DFT results

formula  symmetry  method  result
BeMnSi  P4/nmm, no. 129  r2SCAN+rVV10  formation energy from the elements -0.12 eV/atom
VPu2O6  P4/nmm, no. 129  r²SCAN  mean atomic volume 13.0 Å3/atom
FeCs3O4  P-42m, no. 111  r2SCAN+U  maximum local moment m_max 2.32 μ_B; μ0M 0.00 T; magnetic energy difference ΔE = E_other − EFM (lowest-energy other order) -3 meV per magnetic atom
vanadyl arsenate  Cc, no. 9  r2SCAN+U  net magnetic moment μ 0.00 μ_B/atom